DFT results

With DFT (PBEsol), we obtain for the band of the C-C stretch of CH bonded to two C (mixed with the bend of CH bonded to Al and two C; bend of CH bonded to two C and Ru; the 4th highest in wavenumber of 4 such; one mode per cell) at the reacting site after the step RuCp2 → Ru(C5H5)* + C5H5* on uncovered (111) face of aluminum (A_cell = 1.1 nm²) (remark: the product may have lower forms) a mean length of the bonds involved in the stretch of 1.421 Å.